formula	space group	system	functional	remark	result	measured
Cd2Hg3STe4	Cm	(010) surface, 9.0 Å film	DFT-PBEsol	-	surface formation energy 0.20 J/m2	-
ordered Si0.5Ge0.5	Pnnm	-	HSEsol	-	calculated band-gap energy 1.04 eV	Si0.5Ge0.5 (alloy, amorphous): optical gap = 1.43 eV (film, hydrogenated a-Si,Ge:H, about 50 at.% Ge, magnetron sputtered, Tauc plot)
Ti4IrRh	P4/mmm	-	r²SCAN+SOC	doubtful: it includes the strain energy of another functional's geometry	ΔEf -0.73 eV atom⁻¹	-
RbTlS	C2/m	neutral Tl-on-S antisite, 36-atom cell	DFT (r2SCAN)	-	average displacement of first-nearest-neighbor atoms away from the defect site 0.082 angstrom; largest atomic shift in the host crystal 0.834 angstrom	-
Hf2PdNi3Al2	P3m1	neutral Ni_{Al} defect (next to 6 Ni), supercell of 32 atoms	mBEEF	-	density of electronic states g(E) within roughly 0.4 eV on either side of the Fermi level 0.561 states/eV per atom	-
CdS	P4_2/mnm	-	DFT (LDA)	doubtful: it includes the strain energy of another functional's geometry	ΔEf -0.62 eV atom⁻¹	CdS (α (hexagonal), P63mc): formation enthalpy = -162 kJ/mol (298 K)
Pd3PtCu4	Im-3m	-	DFT (r2SCAN)	-	ΔEf -0.14 eV atom⁻¹	-
Ag3In	I4/mmm	(100) surface, 6.2 Å film	optB88-vdW	doubtful: it includes the strain energy of another functional's geometry	surface formation energy 0.98 J/m2	-
TiCoAl(001) surface	Cmcm	6.0 Å thick	EAM (force field)	-	surface formation energy 1.38 J/m2	-
MgLa2NbO6(11-20) surface	R-3	8.6 Å thick	SevenNet-0 (machine-learned potential)	-	surface formation energy 0.74 J/m2	-
HfTaB4(11-20) surface	P6/mmm	9.3 Å thick	DFT (LDA)	-	density of electronic states g(E) within roughly 0.2 eV on either side of the Fermi level 0.172 states/eV per atom	-
Pt3Al2	P63/mmc	(0001) surface, 13.0 Å film	DFT (r2SCAN)	-	surface formation energy 1.16 J/m2	-
AgCd2GaS2Se2	Pm	neutral V_{Cd} defect (site 2 of 2), supercell of 32 atoms	DFT (r2SCAN)	-	average displacement of first-nearest-neighbor atoms away from the defect site -0.177 angstrom; largest atomic shift in the host crystal 0.504 angstrom	-
Li2HfCl6	-	Se_{Cl} defect in a sheet, sublattice concentration 1/24	hybrid DFT (HSE06)	-	calculated maximum bandgap in the neighbourhood of the Fermi energy 2.279 eV; calculated occupied-unoccupied gap 1.646 eV; total magnetic moment per cell 1 μ_B; largest single-site spin moment (m_max) 0.627 μ_B	-
Ag2GeTe3	Cc	-	SevenNet-0 (machine-learned potential)	-	cell volume per atom 32.4 Å^3/atom	-
Sc3Zr	P-6m2	Hf_{Zr} defect, sublattice concentration 1/9	vdW-DF2	doubtful: it includes the strain energy of another functional's geometry	substitution energy 0.02 eV	-
Hf2Al2Si2C5	R3m	Cd_{Al} defect (3-fold site), sublattice concentration 1/8	r²SCAN+SOC	doubtful: it includes the strain energy of another functional's geometry	substitution energy 4.15 eV	-
La2Rh3GaSi4	P-4m2	neutral Rh vacancy (5-fold site), 30-atom cell	DFT (r2SCAN)	-	average displacement of first-nearest-neighbor atoms away from the defect site -0.047 angstrom; largest atomic shift in the host crystal 0.406 angstrom	-
Mn2GeO4	-	(010) slab, thickness ~14 Å, Zn replacing the outermost Mn atoms	DFT-PBEsol	-	total magnetic moment per atom 0.95 μ_B/atom	-
Ti4SnC2Se(11-20) surface	P-6m2	8.0 Å thick	DFT-PBEsol	-	workfunction 3.86 eV	-
SrMgPdGe2(100) surface	I-4m2	4.3 Å thick	DFT-PBEsol	doubtful	density of electronic states g(E) within roughly 0.2 eV on either side of the Fermi level 0.558 states/eV per atom	-
Ba3Hf2InO9	P-3m1	Ca_{Ba} defect (site 1 of 2), sublattice concentration 1/6	SCAN+rVV10	-	density of electronic states g(E) within roughly 0.4 eV on either side of the Fermi level 0.755 states/eV per atom	-
ZrSnO4(001) surface	C2/c	5.7 Å thick	DFT (r2SCAN)	-	EA 3.50 eV	-
ZnSe(100) surface	Pmmn	4.0 Å thick	DFT-PBEsol	-	surface formation energy 0.29 J/m2	ZnSe (F-43m): surface energy = 0.6 J/m² ((110) face, fracture energy, fracture experiments)
LaIrRhAs2(100) surface	P4/nmm	6.5 Å thick	r²SCAN+D3(BJ)-ATM+SOC	-	density of electronic states g(E) within roughly 0.2 eV on either side of the Fermi level 0.633 states/eV per atom	-
LaCoNiAs2	Cmme	Si_{As} defect (4-fold site), sublattice concentration 1/12	r²SCAN+SOC	-	density of electronic states g(E) within roughly 0.4 eV on either side of the Fermi level 0.601 states/eV per atom	-
RuPdZnGa	F-43m	neutral Zn_{Ga} defect, supercell of 32 atoms	SG4	-	density of electronic states g(E) within roughly 0.4 eV on either side of the Fermi level 0.419 states/eV per atom	-
D022 NbPd3	-	Ca_{Nb} defect, sublattice concentration 1/9	DFT-PBEsol	-	density of electronic states g(E) within roughly 0.4 eV on either side of the Fermi level 0.490 states/eV per atom	-
CaY2Cu6	P6/mmm	neutral Cu_{i} defect, pure-element reservoirs, 27-atom supercell	PET-MAD-S 1.6 (machine-learned potential)	-	formation enthalpy 0.57 eV	-
Sr2Pt4Si3(100) surface	I-4m2	4.1 Å thick	DFT-PBEsol	-	density of electronic states g(E) within roughly 0.2 eV on either side of the Fermi level 0.526 states/eV per atom	-
Ga6PSb5	Pm	neutral V_{Ga} defect (site 2 of 6), pure-element reservoirs, 24-atom supercell	DFT-PBEsol	-	formation enthalpy 2.39 eV	-
ordered Sc2P0.5As0.5Bi	P2/m	neutral Bi_{As} defect, supercell of 32 atoms	DFT (r2SCAN)	-	density of electronic states g(E) within roughly 0.4 eV on either side of the Fermi level 0.264 states/eV per atom	-